Computed values

RPBE//rev-vdW-DF2 gives SiF3 on Mo(321) (remark: the same calculation in rev-vdW-DF2 missed its lab check) a formation energy w.r.t. HF(g) + SiH4(g) + H2(g) of -4.21 eV. hybrid DFT (HSE06) predicts that an interstitial O2 molecule in amorphous InGaZnO4 of low density (5.53 g/cm³) (at a site beside a void where it rests at charge 0 as a triplet O2 molecule, with O bonded to no metal, and O bonded to no metal, Fermi level at the conduction band minimum, against O2 gas) (remark: a learned potential made the glass; not checked against measurements, and a related check on crystals missed; without dispersion; one site in one model) has a defect formation energy, q = 0 of 0.63 eV and a defect formation energy, q = -2 of -0.48 eV. optB88-vdW//rev-vdW-DF2 gives N(CH3)2 on Ir(111) (remark: the same calculation in rev-vdW-DF2 missed its lab check) a formation energy w.r.t. CH4(g) + NH3(g) + H2(g) of 1.16 eV. optB88-vdW//rev-vdW-DF2 gives Ru(cyclo[CH2CHCHCHCHCH])(CO)3 adsorbed on Ru(0001) precovered with 10.1 O per nm² (simulation cell of 1.59 nm² in the surface plane) (remark: the same calculation in rev-vdW-DF2 missed its lab check on clean surfaces) a formation energy relative to Ru(s), CH4(g), H2O(g) and H2(g) of 10.66 eV. rev-vdW-DF2 gives CH3NC adsorbed on the Al/Ir-terminated IrAl(110) surface (remark: this method missed its lab check) a formation energy w.r.t. CH4(g) + NH3(g) + H2(g) of 2.14 eV. DFT (r2SCAN) predicts that interstitial H near the a-HfO2/a-InGa3Zn2O8 interface (3.3 Å into the amorphous InGa3Zn2O8 from interface 2, bonded to 1 O at charge +1, bonded to 1 O at charge -1, Fermi level at the VBM of amorphous InGa3Zn2O8, against H2 molecules) (remark: one site in one model; includes a wider rearrangement of the stack; the H stays a proton, with its electrons on the stack's own atoms; not converged with the cell's size; not checked against measurements) has a formation energy (q = -1) of 2.99 eV. r2SCAN+rVV10//rev-vdW-DF2 gives Rh(C2H4)2Cp adsorbed on Rh(211) precovered with 15.7 H per nm² (simulation cell of 1.78 nm² in the surface plane) (remark: the same calculation in rev-vdW-DF2 missed its lab check on clean surfaces; the slab's lower magnetic state isn't used) a formation energy (against Rh(C2H4)2Cp(g)) of -1.11 eV. HSE06 (relaxed in HSE06) gives an interstitial O2 molecule in 1:1:2 amorphous In-Ga-Zn oxide (ratio In:Ga:Zn) (cavity-adjacent position occupied in the 0 charge state by spin-triplet O2, both O atoms uncoordinated by metal, εF at the CBM, chemical potential taken from O2 gas) (remark: a learned potential made the glass; not checked against measurements, and a related check on crystals missed; without dispersion; one site in one model) a defect formation energy, q = 0 of 0.50 eV, a defect formation energy, q = -1 of -0.50 eV and a defect formation energy, q = -2 of -0.72 eV.